isolated Ru adatom on Ru(0001) with 0.25 ML of Ge substituted into the surface layer by PBEsol (remark: the added element's arrangement is assumed) -> d_min(adatom–Ru) at the lowest-energy adsorption site 2.32 angstrom, adatom height at the lowest-energy site, relative to the outermost atom of the clean surface 1.42 angstrom, Bader charge at the most stable site -0.12 e, magnitude of the Hirshfeld atomic spin population N↑ − N↓ of the adatom at the minimum-energy site 0.00 μ_B